{"compound": "AgNiMg2", "space_group": "P4/mmm, No. 123", "method": "PBEsol", "volume [Å³ per atom]": 15.7}
{"compound": "Ti4O5", "space_group": "I4/m, No. 87", "system": "vanadium atom occupying a Ti lattice site, 1 in 16", "method": "r2SCAN", "density of states within about 0.4 eV of the Fermi level [states/eV per atom]": 0.414, "spin polarisation near the Fermi level [%]": 9.82, "largest spin moment on one atom [μB]": 1.979}
{"compound": "InAlAsSb", "space_group": "P3m1", "system": "neutral Al-on-As antisite, 36-atom cell, from the pure elements", "method": "HSE06", "remark": "doubtful: it includes the strain energy of another functional's geometry", "defect formation energy [eV]": 3.10}
{"compound": "Hg2Cd3ZnS4Se2", "space_group": "P1, No. 1", "method": "r2SCAN", "volume [Å³ per atom]": 25.6}
{"compound": "Al2Mo2B7C", "space_group": "Fmm2, No. 42", "system": "close pair", "method": "HSE06", "remark": "doubtful: it includes the strain energy of another functional's geometry", "interaction energy of the pair (negative for attraction) [eV]": 0.586}
{"compound": "Fe4CoPd2Ni", "space_group": "P4mm", "system": "(110) surface, 5.6 Å film", "method": "r2SCAN", "work function [eV]": 4.61}
{"compound": "TaH2(111) slab", "space_group": "Fm-3m, No. 225", "system": "15.6 Å film", "method": "r2SCAN", "distance between the film's outermost nuclei [Å]": 14.53, "shortest distance between two atoms [Å]": 1.870}
{"compound": "Rh2CaP2", "space_group": "I4/mmm, No. 139", "system": "As atom occupying a P lattice site (As_P), 25% As", "method": "LAK", "density of states within about 0.4 eV of the Fermi level [states/eV per atom]": 0.529}